First-principles data

At the PBEsol+DMFT level, V (Im-3m) (started as bcc) shows a largest lasting moment of a d shell in the paramagnet of 0.339 μB, a largest instantaneous moment of a d shell of 1.934 μB and a mass enhancement of the quasiparticles of 1.359.
According to PBEsol+DMFT, Al4Pd3Fe (P4/mmm, no. 123) has a largest lasting moment of a d shell in the paramagnet of 0.224 μB, a largest instantaneous moment of a d shell of 1.634 μB and a mass enhancement of the quasiparticles of 1.163.
According to PBEsol+DMFT, AlNiHf4 (I422, no. 97) has a largest lasting moment of a d shell in the paramagnet of 0.059 μB, a largest instantaneous moment of a d shell of 1.032 μB and a mass enhancement of the quasiparticles of 1.038.
At the PBEsol+DMFT level, NiPdCaP2 (F222, no. 22) shows a largest lasting moment of a d shell in the paramagnet of 0.080 μB, a largest instantaneous moment of a d shell of 0.971 μB and a mass enhancement of the quasiparticles of 1.228.
According to PBEsol+DMFT, hexagonal CrSi2 has a largest lasting moment of a d shell in the paramagnet of 0.000 μB and a largest instantaneous moment of a d shell of 1.808 μB.
According to PBEsol+DMFT, InNb5 (P-62m, no. 189) (in the Zr5In lattice) has a largest lasting moment of a d shell in the paramagnet of 0.211 μB, a largest instantaneous moment of a d shell of 1.803 μB and a mass enhancement of the quasiparticles of 1.174.
According to PBEsol+DMFT, ZnNiTe (F-43m, no. 216) has a largest lasting moment of a d shell in the paramagnet of 0.042 μB, a largest instantaneous moment of a d shell of 0.885 μB and a mass enhancement of the quasiparticles of 1.176.
According to PBEsol+DMFT, TiTaSi (Fmmm, no. 69) has a largest lasting moment of a d shell in the paramagnet of 0.086 μB, a largest instantaneous moment of a d shell of 1.623 μB and a mass enhancement of the quasiparticles of 1.097.
According to PBEsol+DMFT, ordered MoSi0.5Ge0.5 (Cmmm, no. 65) has a largest lasting moment of a d shell in the paramagnet of 0.168 μB, a largest instantaneous moment of a d shell of 1.747 μB and a mass enhancement of the quasiparticles of 1.145.
At the PBEsol+DMFT level, Y3PdAg2 (P4/mmm) shows a largest lasting moment of a d shell in the paramagnet of 0.013 μB, a largest instantaneous moment of a d shell of 0.745 μB and a mass enhancement of the quasiparticles of 1.002.
At the PBEsol+DMFT level, CoMnZrGe (F-43m, no. 216) (+3% (001) biaxial strain) shows a largest lasting moment of a d shell in the paramagnet of 1.007 μB, a largest instantaneous moment of a d shell of 2.107 μB and a mass enhancement of the quasiparticles of 1.798.
According to PBEsol+DMFT, PdPtNi2Ge2 (P4mm) has a largest lasting moment of a d shell in the paramagnet of 0.022 μB, a largest instantaneous moment of a d shell of 0.965 μB and a mass enhancement of the quasiparticles of 1.120.
According to PBEsol+DMFT, CV2 (P-3m1, no. 164) has a largest lasting moment of a d shell in the paramagnet of 0.104 μB, a largest instantaneous moment of a d shell of 1.770 μB and a mass enhancement of the quasiparticles of 1.213.
According to PBEsol+DMFT, NiVCaAs2 (I-4m2, no. 119) has a largest lasting moment of a d shell in the paramagnet of 0.926 μB, a largest instantaneous moment of a d shell of 2.101 μB and a mass enhancement of the quasiparticles of 1.830.
At the PBEsol+DMFT level, NiCu2SiO4 (P2/m, no. 10) (ε_[001] = +0.8%, uniaxial) shows a largest lasting moment of a d shell in the paramagnet of 1.868 μB and a largest instantaneous moment of a d shell of 1.905 μB.
According to PBEsol+DMFT, TiSrO3 (R-3, no. 148) has a largest lasting moment of a d shell in the paramagnet of 0.051 μB and a largest instantaneous moment of a d shell of 1.165 μB.